HSE06, of the electrons alone, at long wavelengths predicts that ZnBaO₂ in P3₁21 has a refraction index of 1.898 and an optical birefringence of 0.006.

PBEsol+U, on the structure from r²SCAN+U, of the electrons alone, at long wavelengths gives Bi₂ZnFe₂O₁₀H₂ in P2₁/c a refraction index of 2.785 and an optical birefringence of 0.257.

r²SCAN, of the electrons alone, at long wavelengths gives YScO3 in Pnma a refraction index of 2.085 and an optical birefringence of 0.053.

r²SCANh, of the electrons alone, at long wavelengths predicts that Sr₃Ge₂O₇ in P2₁/c has a refraction index of 1.685 and an optical birefringence of 0.007.

r²SCAN, of the electrons alone, at long wavelengths predicts that SrK₂P₄O₁₂ in I-4 has a refraction index of 1.532 and an optical birefringence of 0.020.

r²SCAN, of the electrons alone, at long wavelengths predicts that MoZn₃N₄ in Pmn2₁ has a refraction index of 2.654 and an optical birefringence of 0.111.

r²SCAN, of the electrons alone, at long wavelengths predicts that Ti₂CdO₅ in Cmcm has a refraction index of 1.943 and an optical birefringence of 0.029.

HSE06, on the structure from r²SCAN+U, of the electrons alone, at long wavelengths predicts that kagome-staircase V₂Ni₃O₈ has a refraction index of 2.170 and an optical birefringence of 0.024.

HSE06, on the structure from r²SCAN+U, of the electrons alone, at long wavelengths gives MnGaGeO5 in Pnnm a refraction index of 1.846 and an optical birefringence of 0.127.

r²SCAN, of the electrons alone, at long wavelengths predicts that WMg₃N₄ in Pmn2₁ has a refraction index of 2.137 and an optical birefringence of 0.078.

r²SCAN, of the electrons alone, at long wavelengths predicts that CdCu₂GeSe₂S₂ in C2 has a refraction index of 3.101 and an optical birefringence of 0.173.

r²SCAN, of the electrons alone, at long wavelengths gives alpha-GaGeTe a refraction index of 3.145 and an optical birefringence of 0.629.

r²SCAN, of the electrons alone, at long wavelengths gives Bi₂BaO₆ in P-31m a refraction index of 1.993 and an optical birefringence of 0.289.

HSE06, on the structure from r²SCAN+U, of the electrons alone, at long wavelengths gives CuGd₃O₆ in Amm2 a refraction index of 2.122 and an optical birefringence of 0.277.

As measured, Bi2Te4O11 (chekhovichite, P21) has a refractive index of 2.45 (at 589 nm, least principal value). HSE06, of the electrons alone, at long wavelengths predicts that Bi2Te4O11 in C2/c has a refraction index of 2.130 and an optical birefringence of 0.282.

HSE06, on the structure from r²SCAN+U, of the electrons alone, at long wavelengths gives V₂TiO₄ in Fd-3m a refraction index of 2.441 and an optical birefringence of 0.000.